First-principles data

* SrZnNiSi2N (space group F222): rVV10 (remark: doubtful: it includes the strain energy of another functional's geometry) ΔE_mix vs. I4/mmm SrNi₂Si₂N and I4/mmm SrZn₂Si₂N 23.2 meV atom⁻¹